DFT results

[r²SCAN on HSE06 geometries] beta-Ga2O3 in C2/m, Fe on Ga's site next to Li on Ga's site, charge -2, spin 5/2, on the Ga site with 6 O at a mean 2.00 Å and the Ga site with 6 O at a mean 2.00 Å, about C1 symmetry, nucleus: Ga with 4 O at 1.79 to 1.88 Å, 3.23 Å from the atom with the most spin (remark: the isotropic part lacks core polarization; in a test radical the isotropic part was over 25% off the all-electron value): Fermi contact term for ⁶⁹Ga = 17.5 MHz, ⁶⁹Ga anisotropic hyperfine parameter b (A∥ = a + 2b) = 1.28 MHz
[r²SCAN on HSE06 geometries] wurtzite gallium nitride, substitutional calcium impurity at the gallium site next to a substitutional sulfur impurity at the nitrogen site, charge +1, spin 1/2, about Cs symmetry, nucleus: Ga with 4 N at 1.93 to 1.95 Å, 3.34 Å from the atom with the most spin (remark: the isotropic part lacks core polarization; in a test radical the isotropic part was over 25% off the all-electron value): Fermi contact term for ⁶⁹Ga = -14.2 MHz, ⁶⁹Ga anisotropic hyperfine parameter b (A∥ = a + 2b) = 0.56 MHz